Calculated properties

- Ga3Sc2InN6 (P3m1): PET-OMat-S+D3(BJ) (machine-learned potential) lowest optical phonon frequency at Γ (imaginary shown as negative) 67.44 cm⁻¹